- Hf5PbSe8 (C2/m), under biaxial strain of +2% in the (100) plane: rVV10 density of states within about 0.4 eV of the Fermi energy 0.535 states/eV per atom, strain energy 6.781 meV atom⁻¹, average of the two in-plane principal stresses (tension taken as positive) 2.105 GPa
- Bi4Cd3Cu4Sn (P-43m): PBEsol density of states within about 0.4 eV of the Fermi energy 0.348 states/eV per atom
- AlPt2 (Pmma), under biaxial strain of -1.5% in the (001) plane: r2SCAN density of states within about 0.4 eV of the Fermi energy 0.221 states/eV per atom, strain energy 8.137 meV atom⁻¹, average of the two in-plane principal stresses (tension taken as positive) -6.015 GPa
- PbPt6Ta (Amm2), under biaxial strain of -1% in the (100) plane: PBEsol density of states within about 0.4 eV of the Fermi energy 0.524 states/eV per atom, strain energy 2.767 meV atom⁻¹, average of the two in-plane principal stresses (tension taken as positive) -2.795 GPa
- Sn4S2Se5Te (P3m1): LDA density of states within about 0.4 eV of the Fermi energy 0.198 states/eV per atom
- Se8SnW3 (P-6m2): r2SCAN-L density of states within about 0.4 eV of the Fermi energy 0.183 states/eV per atom
- D022 Pt3V (I4/mmm), magnetic ordering: ferromagnetic: LDA density of states within about 0.4 eV of the Fermi energy 0.970 states/eV per atom, spin polarisation in the vicinity of the Fermi level 5.49 %, largest single-site spin moment (m_max) 0.173 μB; vs expt.: Pt3V (phase not stated): ordered moment 1 μB (for V, 1.7 K, atomically ordered)
- Cu2GeS4Zn (Ama2): PBEsol density of states within about 0.4 eV of the Fermi energy 0.309 states/eV per atom
- GaHf4S8 (F-43m), fixed Ti4GaS8 cell: LAK density of states within about 0.4 eV of the Fermi energy 0.320 states/eV per atom
- GaMnRh (Pnma): HSE06 (remark: not the ground state) density of states within about 0.4 eV of the Fermi energy 0.374 states/eV per atom, spin polarisation in the vicinity of the Fermi level -3.68 %, largest single-site spin moment (m_max) 4.023 μB
- Ge3V5 (P6_3/mcm), +2% [1-100] uniaxial strain, lateral dimensions fixed: r2SCAN (remark: doubtful) density of states within about 0.4 eV of the Fermi energy 0.696 states/eV per atom, spin polarisation in the vicinity of the Fermi level 17.04 %, largest single-site spin moment (m_max) 1.223 μB, strain energy 4.653 meV atom⁻¹, σ (uniaxial, tension positive) 5.530 GPa
- Al2Ir3Ta (P6_3/mmc): SOGGA11 density of states within about 0.4 eV of the Fermi energy 0.417 states/eV per atom
- C2Cr3Hf4N5 (R3m): r2SCAN density of states within about 0.4 eV of the Fermi energy 0.316 states/eV per atom, spin polarisation in the vicinity of the Fermi level 29.55 %, largest single-site spin moment (m_max) 2.859 μB
- ordered Cd2SnS0.5Te2.5 (P3m1), fixed Pb4Sn2STe5 cell: PBEsol density of states within about 0.4 eV of the Fermi energy 0.179 states/eV per atom
- HfTaSi4C6 (Cm): LDA density of states within about 0.4 eV of the Fermi energy 0.277 states/eV per atom
- CrSe8Ti3 (P-3m1): rev-vdW-DF2 density of states within about 0.4 eV of the Fermi energy 0.383 states/eV per atom, spin polarisation in the vicinity of the Fermi level 34.93 %, largest single-site spin moment (m_max) 2.499 μB
- ordered Ta0.25Nb0.75AsSe (C2), under 2.5 GPa: r2SCAN density of states within about 0.4 eV of the Fermi energy 0.542 states/eV per atom
- Y5Nb2O12 (C2/m), +2% biaxial strain in the (001) plane: vdW-DF-cx density of states within about 0.4 eV of the Fermi energy 0.093 states/eV per atom
- B4Mo3V (Pm): r2SCAN-L density of states within about 0.4 eV of the Fermi energy 0.512 states/eV per atom
- Ge5Se6 (R-3m): r2SCAN+rVV10 density of states within about 0.4 eV of the Fermi energy 0.387 states/eV per atom
- AgPd3Sb6Sn2 (R-3): r2SCAN density of states within about 0.4 eV of the Fermi energy 0.477 states/eV per atom
- In3S4 (Fd-3m), +2% (001) biaxial strain, out-of-plane dimension fixed: r2SCAN density of states within about 0.4 eV of the Fermi energy 0.339 states/eV per atom, average of the two in-plane principal stresses (tension taken as positive) 2.367 GPa
- Ag6AsPTe8 (Pm): MS0 density of states within about 0.4 eV of the Fermi energy 0.218 states/eV per atom
- ClFeMoSe4 (P4/nmm): rev-vdW-DF2+U density of states within about 0.4 eV of the Fermi energy 0.454 states/eV per atom, spin polarisation in the vicinity of the Fermi level -30.42 %, largest single-site spin moment (m_max) 3.748 μB
- CoPt2Ni8 (C2/m), +1% biaxial strain in the (010) plane: HISS density of states within about 0.4 eV of the Fermi energy 0.262 states/eV per atom, spin polarisation in the vicinity of the Fermi level -20.08 %, largest single-site spin moment (m_max) 2.033 μB
- La3Mg4Sr (I4_1/amd): r2SCAN density of states within about 0.4 eV of the Fermi energy 1.007 states/eV per atom, total energy with respect to the P4/mmm-ordered phase -0.650 meV atom⁻¹
- Bi2Ni9Zn (P4/mmm): MS0 density of states within about 0.4 eV of the Fermi energy 0.579 states/eV per atom, spin polarisation in the vicinity of the Fermi level -20.92 %, largest single-site spin moment (m_max) 0.740 μB
- ordered Hf0.8Zr0.2Se1.6Te0.4 (P3m1), under 6 GPa: HSE06 density of states within about 0.4 eV of the Fermi energy 0.130 states/eV per atom
- Se8TaW3 (P-6m2): HSE06+D3(BJ) density of states within about 0.4 eV of the Fermi energy 0.150 states/eV per atom
- ReSn4Ta3W4 (Amm2), fixed W4ReMo3Sn4 cell: SG4 density of states within about 0.4 eV of the Fermi energy 0.548 states/eV per atom
- Al3CuLiNiY3 (P-62c): PBEsol density of states within about 0.4 eV of the Fermi energy 0.796 states/eV per atom
- AgCa2Cu3Ni6 (Imm2), -1.5% axial strain in the [001] direction: PBEsol density of states within about 0.4 eV of the Fermi energy 0.982 states/eV per atom, strain energy 1.544 meV atom⁻¹, σ (uniaxial, tension positive) -2.372 GPa